First-principles data

[HSE06] alpha-quartz SiO2 (P3221), B on Si's site next to interstitial Cu, charge +1, spin 1/2, about C1 symmetry, nucleus: Cu with 3 O at 1.84 to 2.00 Å and 1 B at 2.53 Å, part of the defect and with the most spin (remark: not checked against measurements): quadrupole coupling eQVzz/h of ⁶³Cu = 82.2 MHz, field-gradient asymmetry η = 0.55
[B2GP-PLYP-D3(BJ)//ωB97X-D3(BJ)] the gas-phase dissociative electron attachment e⁻ + IrF3(OH) → IrF3 + OH⁻ (remark: not checked against measurements): thermochemical threshold energy at 0 K = 1.51 eV
[rev-vdW-DF2] the reaction MoO2Cl2* → MoOCl2* + O* on Mo(110) precovered with 10.7 H per nm², 1.12 nm² cell (remark: the layer rearranges into a higher form than its reference, and a lower one may exist): Mo-O distance in the transition state (breaking bond) = 2.75 Å, magnitude of the transition state's imaginary frequency (rigid slab) = 43 cm-1, net Bader charge on the adsorbate in the transition state = -1.88 e, zero-point correction to the forward barrier = -0.01 eV
[transition-state theory on HSE06-D3(BJ)//r2SCAN+rVV10] a-Al2O3 (7.2 OH/nm²), reaction Hhfac → hfac* + H* (by O-H scission; Hhfac = hexafluoroacetylacetone (enol)), 1.11 nm² cell, gas at 10 Pa (remark: r2SCAN+rVV10 missed its lab check on sticking probabilities; no saddle was found; one patch of a glass that a learned potential made; the path is probably at a poor site; the product can fall back, so it assumes a further step that takes 1 s; the slab has a lower form; with estimated vibrations): log10 of the net rate per site in s⁻¹, ignoring competing reactions (150 °C) = -6.7, log10 of the net rate per site in s⁻¹, ignoring competing reactions (250 °C) = -8.4, log10 of the net rate per site in s⁻¹, ignoring competing reactions (350 °C) = -9.5, log10 of the net rate per site in s⁻¹, ignoring competing reactions (450 °C) = -10.3
[r2SCAN+rVV10] pristine iridium (111) substrate, surface Ir atom (bonded to 9 Ir, and to Si of the adsorbate; 0.1 Å above the adsorbate-free surface's top heavy atom; one of 2 alike) beside the adsorbed product of the step SiMe3* → SiMe2* + Me* (earlier: SiMe3(NMe2) dissociates at its bond to NMe2), coverage 0.98 per nm² (remark: the product may have lower forms): shortest bond length Ir-Ir = 2.70 Å, longest bond length Ir-Ir = 2.76 Å, bond length Ir-Si (to the adsorbate) = 2.37 Å
[PBEsol ΔSCF on r2SCAN+rVV10 geometries] clean (110) surface of NiAl, surface Al atom (bonded to 6 Ni and 3 Al, and to Cl and P of the adsorbate; level with the adsorbate-free surface's top heavy atom) beside reacted PCl3 (split into P (on Al and Ni) and 3 × Cl (on Al and Ni)), coverage 1.08 per nm² (remark: its lab check passed, but had no case like this; its calibration, in a metal, may not carry over; other products may be lower): core-level Al 2p3/2 binding energy (from the Fermi level, calibrated to one measured line) = 73.13 eV
[r2SCAN+rVV10] ML NbOCl2 (structure type: NbOI2), at -2% strain along the halogen-bridged axis with the other axis held, in a form with the cell's two metals shifted opposite ways, on the polar form's lattice (remark: not checked against measurements): energy relative to the polar form = 11.10 meV per 8-atom cell
[r2SCAN+rVV10] Ag(111) with 0.9 Cl per nm² on its terrace, etch step *AgCl + *Cl → AgCl2(g) (the Ag is an adatom, and takes Cl from the terrace), 1.15 nm² cell (remark: the saddle may be that of another motion): zero-point correction to the activation barrier = -0.01 eV
[HSE06 on r2SCAN geometries] a-In-Zn-O (cation ratio In:Zn = 1:5), Zn atom (bonded to 4 O; 3.48 Å from the defect) at interstitial H (charge -1; as H on metal; nearest metals Zn at 1.7 Å, Zn at 1.9 Å, Zn at 2.3 Å, Zn at 2.6 Å and Zn at 3.1 Å) (remark: such values missed their lab check; a learned potential made the glass; usually not the lowest form at this charge): quadrupole coupling C_Q of ⁶⁷Zn = 34.9 MHz
[HISS] monoclinic HfO2, niobium-for-hafnium substitution neighboring an oxygen-site vacancy, on the O site with 3 Hf neighbours at a mean 2.08 Å, net spin 0 μB at charge +3 and 1 μB at charge +2 (remark: the pair isn't bound at some charges; such values missed their lab check): relaxation energy (charge +3, from the geometry of charge +2) = 1.15 eV, Huang Rhys factor (charge +3, from the geometry of charge +2) = 25, effective phonon energy (charge +3, along the +3/+2 configuration coordinate) = 41 meV, relaxation energy (charge +2, from the geometry of charge +3) = 1.18 eV, Huang Rhys factor (charge +2, from the geometry of charge +3) = 24, effective phonon energy (charge +2, along the +3/+2 configuration coordinate) = 43 meV
[ωB97M-V//ωB97X-D3(BJ)] the gas-phase ion-pair formation e⁻ + GeH(vinyl) → Ge(vinyl)⁺ + H⁻ + e⁻ (remark: not checked against measurements): thermochemical threshold energy at 0 K = 8.91 eV
[HSE06 (partly with r2SCAN force constants) + T-matrix and Boltzmann transport] BN (F-43m), Ru on B's site, charge +1, no free-carrier scattering, 1e20 defects/cm³ (remark: the same calculation in r2SCAN missed its lab check on dopants that give free carriers; from a small supercell, whose images affect the defect strongly): mean phonon-defect scattering rate from the mass change alone (3 THz) = 1.6 ns⁻¹, mean phonon-defect scattering rate from the mass change alone (4 THz) = 7.2 ns⁻¹, mean phonon-defect scattering rate from the mass change alone (6 THz) = 170 ns⁻¹, mean phonon-defect scattering rate from the mass change alone (8 THz) = 510 ns⁻¹, mean phonon-defect scattering rate from the mass change alone (12 THz) = 79 ns⁻¹, mean phonon-defect scattering rate from the mass change alone (16 THz) = 60 ns⁻¹
[transition-state theory on optB88-vdW//r2SCAN+rVV10] (110)-oriented silicon terminated with one hydrogen per topmost surface atom, GeH4 adsorbed, 1.25 nm² cell, gas at 10 Pa (remark: not checked against measurements): log10 of the equilibrium fractional coverage by the intact molecule, ignoring reactions (250 °C) = -8.2
[rev-vdW-DF2] reaction Ru(EtCp)(dmpd)* → Ru(cyclo[C(CHCH3)CHCHCHCH])(dmpd)* + H* on Ru(0001) precovered with 7.5 NH per nm², 1.59 nm² cell, dmpd: 2,4-dimethylpentadienyl (remark: this method missed its lab check on clean surfaces' barriers; it binds differently on the clean surface): energy of the transition state less that on the clean surface, both relative to the gas = 1.21 eV
[ωB97M-V//ωB97X-D3(BJ)] gaseous Si(tBu)F2, name: (tert-butyl)difluorosilicon: adiabatic electron affinity = 1.84 eV
[optB88-vdW//rev-vdW-DF2] CCCCC on Al-terminated γ-TiAl(110) (remark: the same calculation in rev-vdW-DF2 missed its lab check): formation energy (against CH4(g) and H2(g)) = 6.29 eV
[HSE06] LaRuSi3 (I4mm), r2SCAN structure: product ρλ of resistivity and mean free path (constant mean free path, along a) = 21.1 ×10⁻¹⁶ Ω m², product ρλ of resistivity and mean free path (constant mean free path, along c) = 12.7 ×10⁻¹⁶ Ω m², product ρλ of resistivity and mean free path (constant mean free path, from the conductivity's mean over directions) = 17.3 ×10⁻¹⁶ Ω m²
[ωB97X-D3(BJ)] gaseous Hf(OMe)3(SMe)⁻, doublet, anion of: (methanethiolato)trimethoxohafnium (remark: the ion is at best metastable): largest O-Hf-S angle = 136 degrees
[PBEsol at r2SCAN's lattice] baddeleyite (ZrO2), nitrogen-for-oxygen substitution neighboring a tantalum-for-zirconium substitution, charge 0, at a 4-fold site of O, C1 symmetry, atom: the defect's N, with 1 Ta, 3 Zr and 3 O as neighbours: single-atom (Einstein) wavenumber (stiffest axis, with all other atoms held) = 672 cm-1
[r2SCAN] a regular In-O bond near the interface of amorphous Al2O3 on amorphous In3GaZn2O8, 3.3 Å into the amorphous In3GaZn2O8 from interface 2, total charge 0, reaction: among the atoms of In-O + HF, a step that breaks Zn-O and O-H and forms Zn-O, Zn-O and O-H (remark: one path at one site in one model; a more direct path may be much lower; not checked against measurements): forward barrier = 1.08 eV, reverse barrier = 1.42 eV
[ωB97M-V//ωB97X-D3(BJ)] gas-phase ion-pair formation e⁻ + PdCp(NH2) → PdCp⁺ + NH2⁻ + e⁻ (remark: not checked against measurements): thermochemical threshold energy at 0 K = 8.38 eV
[RPBE] Co_3 on NH-terminated TiN(111), NH filling every site of the next N layer, lowest form found, unreacted with the surface (remark: the same calculation in r2SCAN+rVV10 missed its lab check; an idealized termination): binding energy per atom against isolated adatoms (positive if bound) = 0.68 eV, energy per atom relative to the bulk metal = 1.29 eV, binding energy per atom against free atoms (positive if bound) = 3.07 eV
[ωB97X-D3(BJ)] gaseous Al(SiH3)Cl, name: chloro(silyl)aluminium: Al-Si distance = 2.468 Å, Al-Cl distance = 2.117 Å, Cl-Al-Si angle = 113 degrees
[r2SCAN] B1 MgO, aluminum interstitial, charge +3: on-site force constant of Al (in any direction) = 41.6 eV/Å²